Y3Si5 on Si(111), with segregated Ir by r2SCAN with HSE06 band edges (remark: this method failed its lab check) → electron Schottky barrier 0.25 eV, hole Schottky barrier 0.87 eV
ScSi/Si (100) Schottky junction, with In segregation by r2SCAN with HSE06 band edges (remark: this method failed its lab check) → electron Schottky barrier 0.42 eV, hole Schottky barrier 0.69 eV
hexagonal La (0001) contact on orthorhombic FeSi₂ (110) by r2SCAN+rVV10 with HSE06 band edges (remark: this method failed a lab check: a barrier's change between two metals on one substrate) → electron Schottky barrier 1.18 eV, hole Schottky barrier 0.45 eV
In in place of Si at the interface of NiSi2(110) on Si(110), 1.59×10¹⁴ per cm² by DFT-HSE06 (remark: an idealized interface; the same calculation in r2SCAN failed its lab check) → n-type Schottky barrier Φ_Bn 0.51 eV, hole Schottky barrier height 0.64 eV
Ni₃Si/Si (100) Schottky junction, with Cl segregation by r2SCAN with HSE06 band edges (remark: this method failed its lab check) → electron Schottky barrier 0.75 eV, hole Schottky barrier 0.37 eV
cubic PrMg₂ (111) contact on tetragonal CsAgO (100) by r2SCAN+rVV10 with HSE06 band edges (remark: this method failed a lab check: a barrier's change between two metals on one substrate; 4f levels left out) → electron Schottky barrier 0.06 eV, hole Schottky barrier 2.67 eV
PtIn₂/4H-SiC (0001̄) Schottky junction by r2SCAN with HSE06 band edges (remark: this method failed its lab check) → electron Schottky barrier 1.64 eV, hole Schottky barrier 1.50 eV
Nb3Sn on ZnTe(001) by r2SCAN with HSE06 band edges (remark: this method failed its lab check) → electron Schottky barrier 0.94 eV, hole Schottky barrier 1.01 eV
LaC₂/InAlAs₂ (001) Schottky junction by r2SCAN with HSE06 band edges (remark: this method failed its lab check) → electron Schottky barrier -0.19 eV, hole Schottky barrier 1.55 eV
Ti₂Pd/SiGe (110) Schottky junction by r2SCAN with HSE06 band edges (remark: this method failed its lab check) → electron Schottky barrier 0.61 eV, hole Schottky barrier 0.43 eV
R-3c Ti2O3(0001) on P63/mmc InSe(0001) by r2SCAN+rVV10 with HSE06 band edges (remark: this method failed a lab check: a barrier's change between two metals on one substrate) → electron Schottky barrier -0.18 eV, hole Schottky barrier 1.30 eV
Ir/CdSe (0001̄) Schottky junction by r2SCAN with HSE06 band edges (remark: this method failed a lab check: a barrier's change between two contacts on one III–V crystal; this method failed a lab check: a barrier's change between two nitrides or other such compounds on Si or Ge) → electron Schottky barrier 0.52 eV, hole Schottky barrier 0.89 eV
interface between amorphous Ga₀.₉Lu₀.₁O₁.₀₉N₀.₂₇ and GaN by r2SCAN with hybrid band edges (remark: a learned potential made the glass; this method failed a lab check: barrier for electrons) → conduction band offset E_c(Ga₀.₉Lu₀.₁O₁.₀₉N₀.₂₇) − E_c(GaN) 0.463 eV
X1 oxyorthosilicate-structured La₂SiO₅ (1̄01)–Li (110) interface by r2SCAN+rVV10 with HSE06 band edges → electron Schottky barrier 1.50 eV
ML MoS₂/Sn (100) interface by r2SCAN+rVV10 with HSE06 band edges (remark: this method failed a lab check: a barrier's change between two contacts, against spectra) → electron Schottky barrier 0.43 eV, hole Schottky barrier 1.648 eV
PdPb₂/c-BN (001) Schottky junction by r2SCAN with HSE06 band edges (remark: this method failed its lab check) → electron Schottky barrier 3.05 eV, hole Schottky barrier 2.73 eV
HfB2 on Ge(110) by r2SCAN with HSE06 band edges (remark: this method failed its lab check) → electron Schottky barrier 0.39 eV, hole Schottky barrier 0.26 eV
RhSb on AlAs(110) by r2SCAN with HSE06 band edges (remark: this method failed its lab check) → electron Schottky barrier 0.97 eV, hole Schottky barrier 1.02 eV
monolayer α-In2Se3 (octahedral In down) on Au(110) by r2SCAN+rVV10 with HSE06 band edges (remark: this method failed a lab check: a barrier's change between two contacts, against spectra) → electron Schottky barrier -0.473 eV, hole Schottky barrier 2.011 eV
PtGe/GaSb (100) Schottky junction by r2SCAN with HSE06 band edges (remark: this method failed a lab check: a barrier's change between two contacts on one III–V crystal; this method failed a lab check: a barrier's change between two nitrides or other such compounds on Si or Ge) → electron Schottky barrier 0.46 eV, hole Schottky barrier 0.08 eV
NiSi2 on Si(001) by r2SCAN with HSE06 band edges (remark: this method failed its lab check) → electron Schottky barrier 0.27 eV, hole Schottky barrier 0.85 eV; vs experiment: NiSi2 on Si: Schottky barrier for electrons = 0.67 eV (single crystal, (100) face, n-type, polycrystalline NiSi2, I-V), Schottky barrier for holes = 0.45 eV (single crystal, film, (100) face, p-type, epitaxial (100), 7-fold {111}A interface)
hexagonal Nb₅N₆ (0001) contact on TiO₂ (101) [P4₂/mnm] by r2SCAN+rVV10 with HSE06 band edges (remark: this method failed a lab check: a barrier's change between two metals on one substrate) → electron Schottky barrier 0.45 eV, hole Schottky barrier 2.93 eV
CoSi/CdTe (001) Schottky junction by r2SCAN with HSE06 band edges (remark: this method failed a lab check: a barrier's change between two contacts on one III–V crystal; this method failed a lab check: a barrier's change between two nitrides or other such compounds on Si or Ge) → electron Schottky barrier 0.38 eV, hole Schottky barrier 0.86 eV
tetragonal NbIr (110) contact on rhombohedral CaGa₂As₂ (101̄4) by r2SCAN+rVV10 with HSE06 band edges (remark: this method failed a lab check: a barrier's change between two metals on one substrate) → electron Schottky barrier 0.78 eV, hole Schottky barrier -0.38 eV